Computed values

* Pbca-phase Hf₀.₅Zr₀.₅O₂:Si (Si on 6.25% of cation sites) containing uncompensated vacancies on 1.56% of O sites, unstressed, disorder represented by a single Hf₁₅Zr₁₅Si₂O₆₃ quasirandom cell: r2SCAN+rVV10 mean Bader net atomic charge on silicon 3.27 e, mean Bader net atomic charge on hafnium 2.73 e, mean Bader net atomic charge on zirconium 2.61 e, mean Bader net atomic charge on oxygen -1.37 e